Computed values

Crystal & Case & Functional & Smallest distance between an sulfur atom and any scandium atom [angstrom] & Smallest distance between an sulfur atom and any aluminum atom [angstrom] & q_Bader(S solute) [e] & Normal expansion relative to the clean grain boundary [angstrom] \\
\hline
S_Al substitutional defect at the Σ3 (112)/[1-10] symmetric tilt GB in L1₂ Al3Sc & 1.22 solute atoms/nm² & DFT-r2SCAN & 2.61 & 2.68 & -1.56 & -0.01 \\